Computed values

formula, symmetry, case, theory, result
PbVO3, P4mm, -, DFT-r2SCAN, ρ 7.44 g/cc; E_hull (compound itself excluded from the hull) 25 meV per atom; energy of cohesion 5.33 eV per atom
triclinic W2SiO6, "P1, #1", treated as non-magnetic, DFT-r2SCAN, ρ 7.66 g/cc; energy of cohesion 6.51 eV per atom; density of states at the Fermi energy 0.095 per eV per atom